Simulation summary

Bi2(SO3)(SO4)2 (space group Cc) was studied in r²SCAN, where its density equals 4.80 g/cm³, its energy above competing phases equals 35 meV/atom and its cohesive energy equals 4.20 eV/atom.
Within r2SCAN+D4, HfPo₂ (space group P3̄m1) is found to have a density of 9.76 g/cm³, an energy above competing phases of -134 meV/atom and a states at Fermi level of 0.26 per eV per atom.
Within r²SCAN, Rb₂Hf₆N₉ (space group P3̄1m) is found to have a density of 8.69 g/cm³, an energy above competing phases of 65 meV/atom, a cohesive energy of 6.42 eV/atom and a states at Fermi level of 0.34 per eV per atom.
La₂Sb₂O₇Cl₂ (space group C2/m) was studied in r²SCAN, where its density equals 5.93 g/cm³ and its cohesive energy equals 5.12 eV/atom.
NH₄Cd₂ClF₄ (space group Pnma) was studied in r²SCAN, where its density equals 4.25 g/cm³, its energy above competing phases equals 12 meV/atom and its cohesive energy equals 3.32 eV/atom.
Ba5LaTh25P32 (space group P2/m) was studied in r²SCAN, where its density equals 7.32 g/cm³.
Within GGA-PBEsol, SrLaCoCuGe₂N₂ (space group Pmm2) is found to have a density of 6.82 g/cm³ and a states at Fermi level of 0.42 per eV per atom.
Within vdW-DF3-opt2, ordered W₀.₅Mo₀.₅S₂ (space group Pm) is found to have a density of 6.35 g/cm³ and an energy above competing phases of -2 meV/atom.
CoNi₁₂Ga₃ (space group Im3̄m) was studied in r²SCAN, where its density equals 9.20 g/cm³, its energy above competing phases equals 10 meV/atom, its cohesive energy equals 4.52 eV/atom and its states at Fermi level equals 0.68 per eV per atom.
Within r²SCAN, YPd (space group Cmcm) is found to have a density of 7.27 g/cm³, an energy above competing phases of -62 meV/atom, a cohesive energy of 5.03 eV/atom and a states at Fermi level of 0.65 per eV per atom.
Within r²SCAN, BaTb2Se4 (space group Pnma) is found to have a density of 6.24 g/cm³ and an energy above competing phases of -62 meV/atom.
Within r²SCAN, KCa₆O₆(O₂) (space group P2₁/c) is found to have a density of 3.21 g/cm³, an energy above competing phases of 56 meV/atom, a cohesive energy of 5.11 eV/atom and a states at Fermi level of 0.09 per eV per atom.
Within r2SCAN+rVV10, Ag₁₀Te (space group Cmcm) is found to have a density of 9.98 g/cm³, an energy above competing phases of 17 meV/atom, a cohesive energy of 3.11 eV/atom and a states at Fermi level of 0.27 per eV per atom.
Within r2SCAN+D4, Ta₅SeS₂ (space group Pm) is found to have a density of 11.33 g/cm³, an energy above competing phases of 72 meV/atom and a states at Fermi level of 0.52 per eV per atom.
MgPd₂Al (space group I4/mmm) was studied in r²SCAN, where its density equals 7.40 g/cm³, its energy above competing phases equals 8 meV/atom, its cohesive energy equals 4.21 eV/atom and its states at Fermi level equals 0.36 per eV per atom.
Within r²SCAN, RbAgZrTeS₂ (space group P2₁/m) is found to have a density of 4.89 g/cm³, an energy above competing phases of 16 meV/atom, a cohesive energy of 4.20 eV/atom and a states at Fermi level of 0.10 per eV per atom.